Computed values

| formula | space group | functional | bulk modulus K [GPa] |
|---|---|---|---|
| NbPd6Sn | P4/mmm | DFT (PBEsol) | 197 |
| Ta3NbV2C6 | P3m1 | PET-OMAD-S (machine-learned potential) | 296 |
| Hf2RuZn | Fm-3m | DFT (PBEsol) | 164 |
| LaRu2In2C | P4/mmm | DFT (PBEsol) | 143 |
| NaCdP | P63/mmc | DFT (PBEsol) | 36 |
| KInSi | P-6m2 | DFT (PBEsol) | 29 |
| Ca2CuZn6 | P-3m1 | SevenNet-l3i5 (machine-learned potential) | 56 |
| Hf2AgNi | Amm2 | DFT (PBEsol) | 141 |
| Mo2IrNi | P4/mmm | DFT (PBEsol) | 301 |
| In3Al2P3As2 | R3m | PET-OMat-S (machine-learned potential) | 61 |
| ordered Mg0.5Cd0.5Te | I-42d | DFT (PBEsol) | 39 |
| BiSc2AlN4 | Pmmm | DFT (PBEsol) | 184 |